{"compound": "Ag2Zn3Al3", "space_group": "C2/m", "method": "r²SCAN", "formation enthalpy [eV atom⁻¹]": 0.04}
{"compound": "C12H28B10Si2", "space_group": "C2/m", "method": "r2SCAN+rVV10", "formation enthalpy [eV atom⁻¹]": -0.09}